Calculated properties

V$_{2}$B$_{2}$O$_{5}$ (space group P2$_{1}$) was studied in r²SCAN+U, where its largest atomic moment equals 2.26 μB, its magnetisation equals 0.00 T and its lead of parallel spins over the best other order equals -63 meV per magnetic atom.
Within PBE, iron fluoride (Fe$_{5}$F$_{12}$) (space group C2/m) is found to have a largest atomic moment of 3.55 μB, a magnetisation of 0.00 T and a lead of parallel spins over the best other order of -35 meV per magnetic atom.